First-principles data

Compound	Symmetry	Case	Functional	Result
YGe3	Cmcm, No. 63	start: r²SCAN	G₀W₀@r2SCAN	excited-electron lifetime at 2 eV from one-shot GW 14.5 fs; inelastic mean free path (IMFP) of 2 eV electrons from G₀W₀ 9.6 nm; inelastic lifetime τ of 2 eV holes in the G0W0 approximation 9.9 fs; hole IMFP at 2 eV (G0W0) 5.6 nm; inelastic mean free path (IMFP) of 5 eV electrons from G₀W₀ 1.4 nm
TiWC2	P63/mmc, No. 194	-	G₀W₀@r2SCAN	excited-electron lifetime at 2 eV from one-shot GW 11.0 fs; inelastic mean free path (IMFP) of 2 eV electrons from G₀W₀ 3.7 nm; inelastic mean free path (IMFP) of 5 eV electrons from G₀W₀ 0.9 nm; inelastic lifetime τ of 2 eV holes in the G0W0 approximation 14.3 fs; hole IMFP at 2 eV (G0W0) 8.0 nm
TiNi3H	Pm-3m, No. 221	-	G₀W₀@r2SCAN	excited-electron lifetime at 2 eV from one-shot GW 1.9 fs; inelastic mean free path (IMFP) of 2 eV electrons from G₀W₀ 0.7 nm; inelastic mean free path (IMFP) of 5 eV electrons from G₀W₀ 0.9 nm; inelastic lifetime τ of 2 eV holes in the G0W0 approximation 7.0 fs; hole IMFP at 2 eV (G0W0) 1.2 nm
Sn3SbAs2	P-3m1, No. 164	start: r²SCAN	G₀W₀@r2SCAN	excited-electron lifetime at 2 eV from one-shot GW 13.9 fs; inelastic mean free path (IMFP) of 2 eV electrons from G₀W₀ 17.1 nm; inelastic lifetime τ of 2 eV holes in the G0W0 approximation 7.2 fs; hole IMFP at 2 eV (G0W0) 6.6 nm; inelastic mean free path (IMFP) of 5 eV electrons from G₀W₀ 3.2 nm
InGa	P4/mmm, No. 123	-	G₀W₀@r2SCAN	excited-electron lifetime at 2 eV from one-shot GW 13.4 fs; inelastic mean free path (IMFP) of 2 eV electrons from G₀W₀ 22.9 nm; inelastic mean free path (IMFP) of 5 eV electrons from G₀W₀ 4.2 nm; inelastic lifetime τ of 2 eV holes in the G0W0 approximation 10.1 fs; hole IMFP at 2 eV (G0W0) 14.6 nm
Ge5Te4I	R-3m, No. 166	start: r²SCAN	G₀W₀@r2SCAN	excited-electron lifetime at 2 eV from one-shot GW 7.1 fs; inelastic mean free path (IMFP) of 2 eV electrons from G₀W₀ 6.4 nm; inelastic lifetime τ of 2 eV holes in the G0W0 approximation 18.6 fs; hole IMFP at 2 eV (G0W0) 13.3 nm; inelastic mean free path (IMFP) of 5 eV electrons from G₀W₀ 1.5 nm
AgZn3	P-4m2	-	G₀W₀@r2SCAN	excited-electron lifetime at 2 eV from one-shot GW 19.3 fs; inelastic mean free path (IMFP) of 2 eV electrons from G₀W₀ 15.9 nm; inelastic mean free path (IMFP) of 5 eV electrons from G₀W₀ 5.0 nm; inelastic lifetime τ of 2 eV holes in the G0W0 approximation 15.7 fs; hole IMFP at 2 eV (G0W0) 12.0 nm
Mo2P	P-62m, No. 189	start: r²SCAN	G₀W₀@r2SCAN	excited-electron lifetime at 2 eV from one-shot GW 4.2 fs; inelastic mean free path (IMFP) of 2 eV electrons from G₀W₀ 0.7 nm; inelastic lifetime τ of 2 eV holes in the G0W0 approximation 7.1 fs; hole IMFP at 2 eV (G0W0) 1.5 nm; inelastic mean free path (IMFP) of 5 eV electrons from G₀W₀ 0.4 nm
NiTe2	Pnma, No. 62	start: r²SCAN	G₀W₀@r2SCAN	excited-electron lifetime at 2 eV from one-shot GW 3.8 fs; inelastic mean free path (IMFP) of 2 eV electrons from G₀W₀ 1.4 nm; inelastic lifetime τ of 2 eV holes in the G0W0 approximation 5.1 fs; hole IMFP at 2 eV (G0W0) 0.7 nm; inelastic mean free path (IMFP) of 5 eV electrons from G₀W₀ 2.3 nm
Pd2Te	Pnma, No. 62	-	G₀W₀@r2SCAN	excited-electron lifetime at 2 eV from one-shot GW 7.7 fs; inelastic mean free path (IMFP) of 2 eV electrons from G₀W₀ 3.6 nm; inelastic mean free path (IMFP) of 5 eV electrons from G₀W₀ 1.7 nm; inelastic lifetime τ of 2 eV holes in the G0W0 approximation 6.2 fs; hole IMFP at 2 eV (G0W0) 0.8 nm
Mg2PbN	P63/mmc, No. 194	-	G₀W₀@r2SCAN	excited-electron lifetime at 2 eV from one-shot GW 8.0 fs; inelastic mean free path (IMFP) of 2 eV electrons from G₀W₀ 11.7 nm; inelastic mean free path (IMFP) of 5 eV electrons from G₀W₀ 2.0 nm; inelastic lifetime τ of 2 eV holes in the G0W0 approximation 5.8 fs; hole IMFP at 2 eV (G0W0) 2.9 nm
SnBi3Sb6	P1, No. 1	-	G₀W₀@r2SCAN	excited-electron lifetime at 2 eV from one-shot GW 14.5 fs; inelastic mean free path (IMFP) of 2 eV electrons from G₀W₀ 14.0 nm; inelastic mean free path (IMFP) of 5 eV electrons from G₀W₀ 1.8 nm; inelastic lifetime τ of 2 eV holes in the G0W0 approximation 9.6 fs; hole IMFP at 2 eV (G0W0) 7.1 nm